Simulation summary

HSE06 gives rhombohedral SrBiFeSnO6 (space group #146) (remark: not the ground state) a volume of 12.9 Å3/atom. PET-OMat-S+D3(BJ) (machine-learned potential) predicts that monoclinic InGa5Te3Se3 (space group #8) (pressurized to 0.5 GPa) has a volume of 27.3 Å3/atom. PBEsol predicts that rhombohedral Pb2Hg2SSe3 (space group #160) has a volume of 32.0 Å3/atom. PBEsol predicts that Fe2Co3Pt2Ni (space group Amm2) has a volume of 11.9 Å3/atom. optB88-vdW predicts that tetragonal V5ReRu4 (space group #123) has a volume of 13.7 Å3/atom. PBEsol gives rhombohedral NaLu2NbO6 (space group #146) (R3 configuration, 25% heteroatomic pairs) a volume of 12.8 Å3/atom. vdW-DF2 gives orthorhombic Fr3RbCu4 (space group #47) (ε_biax = +1% in the (001) plane) a volume of 45.8 Å3/atom. HSE06 predicts that monoclinic Ni5AgCu4In2 (space group #8) has a volume of 13.1 Å3/atom. LDA predicts that rhombohedral CsRbBr2Cl4 (space group #166) has a volume of 27.0 Å3/atom. PBEsol predicts that monoclinic Co3RuNi4Si4 (space group #6) has a volume of 10.8 Å3/atom. HISS gives Ni7Ge (space group P-6m2) (+3.6% biaxial strain in the (0001) plane) a volume of 12.7 Å3/atom. PET-MAD-S 1.6 (machine-learned potential) predicts that monoclinic ordered Si2.5Ge1.5C (space group #8) (pressurized to 3 GPa) has a volume of 16.0 Å3/atom.